Simulation summary

a-InGaO (In:Ga = 1:1), O atom (bonded to 1 In and 2 Ga; 3.93 Å from the defect) at interstitial H (charge -1; as a hydroxyl; nearest metals Ga at 2.3 Å, Ga at 2.5 Å, In at 2.6 Å, Ga at 2.6 Å and In at 2.9 Å) by HSE06 on r2SCAN geometries (remark: such values missed their lab check; a learned potential made the glass; metals trap two of the electrons, and in HSE06 such forms are almost never as stable as charge +1; includes a lasting rearrangement of the glass) → quadrupole coupling C_Q of ¹⁷O 5.78 MHz
a-InZnO (In:Zn = 1:2), O atom (bonded to 4 Zn; 3.06 Å from the defect) at an O vacancy holding one H (charge +1; as H on metal; the missing O was bonded to 4 Zn; nearest metals Zn at 1.8 Å, Zn at 1.8 Å, Zn at 2.0 Å, Zn at 2.4 Å and Zn at 3.1 Å) by DFT (r2SCAN) (remark: such values missed their lab check; a learned potential made the glass) → quadrupole coupling C_Q of ¹⁷O -2.59 MHz, field-gradient asymmetry η 0.39